According to DFT-r2SCAN, BiZnTi (I4/mmm, #139) has a calculated band gap of 0.00 eV.
According to r²SCAN+D4, GaIn₃PAs₃ (P3m1, #156) (biaxially strained by +0.75% in the (0001) plane) has a calculated band gap of 0.16 eV.
At the vdW-DF2 level, Al₂In₄P₃Sb₂As (R3, #146) (biaxially strained by -0.75% in the (10-10) plane) shows a calculated band gap of 0.00 eV.
At the DFT-PBEsol level, PbPd₅P (P4/mmm, #123) shows a calculated band gap of 0.00 eV.
At the DFT-r2SCAN level, MgSr₂BaTe₄ (P-1, #2) shows a calculated band gap of 1.95 eV.
At the r²SCAN+D3(BJ) level, HgBeSiSe₄ (I-4, #82) shows a calculated band gap of 1.71 eV.
At the PBEsol+DMFT level, Mn₂SrF₆ (P-31m, #162) shows a calculated band gap of 6.43 eV.
At the DFT-HSE06 level, palmierite-type Ba3Nb2O8 (R-3m) shows a calculated band gap of 6.17 eV.
According to HSE03+SOC, Al₃Ga₃InSb₇ (R3m, #160) has a calculated band gap of 0.34 eV.
At the DD-PBE0 level, K2O (P42/mnm) shows a calculated band gap of 2.74 eV.
According to DD-RSH-CAM, C₁₄H₄Br₁₀ (P-1, #2) has a calculated band gap of 5.09 eV.
In experiments on SrC6 (P63/mmc), the band gap is 0 eV (a metal, no gap). According to optB88-vdW, SrC₆ (Pm-3m, #221) has a calculated band gap of 0.00 eV.